Calculated properties

We ran vdW-DF3-opt1 on TaNb2Ge6 [C222] and found that its enthalpy of formation is -0.34 eV/atom.
When HgBe₇S₅Se₃ [P3m1, No. 156] is calculated with DFT (r2SCAN), the enthalpy of formation is -0.94 eV/atom.
When the indium gallium nitride InGa₃N₄ [R3m, No. 160] is calculated with hybrid DFT (HSE06), the enthalpy of formation is -0.33 eV/atom.
When ZnNi2Ga [P4/mmm] is calculated with TM, the enthalpy of formation is -0.39 eV/atom.